First-principles data

Task: estimate the DFT (PBEsol) result for cubic B6Sr [No. 221] (uniaxial strain ε = -0.8% along [110]).
Answer: E_strain 0.479 meV per atom and σ_uniaxial (tensile > 0) -1.761 GPa